1. orthorhombic beryllium aluminate in No. 62: hybrid DFT (HSE06) computed band gap Eg 7.96 eV; vs experimental value: band gap = 9.0 eV (approximate value)
2. rhombohedral CdP2Pb in No. 160: DFT (PBEsol) mean atomic volume 26.5 Å³ per atom
3. rhombohedral Li2Si in No. 166, uniaxial strain ε = -3% along [0001]: DFT (PBEsol) unit-cell edge length a 4.348 Å, cell length c 17.84 Å, crystal density 1.432 g/cc, average nearest-neighbour interatomic distance 2.467 Å, minimum first-shell distance around Li 2.541 Å, d_max from Li to its first coordination shell 3.104 Å; vs experimental value: unstrained Li2Si (C2/m): density = 1.364 g/cm³
4. cubic CdCl8Li6 in No. 225: rSCAN computed direct gap Eg,dir 4.940 eV